wurtzite AlN (space group P6$_3$mc), -0.75% [11-20] uniaxial strain
functional: HSE06@PBE
theoretical lowest direct bandgap: 5.596 eV
experimental value: unstrained AlN (wurtzite, P63mc): band gap 6.02 eV (298 K)

MnCoNi6 (space group P4/mmm), -3% uniaxial strain along [110]
functional: PBEsol
near-Fermi-level density of states (DOS, window half-width ≈ 0.2 eV): 1.166 states/eV per atom
spin polarization near E$_F$: -59.32 %
largest on-site spin moment: 3.173 μ_B
strain energy E$_s$: 9.639 meV/atom
uniaxial stress (tension positive): -10.16 GPa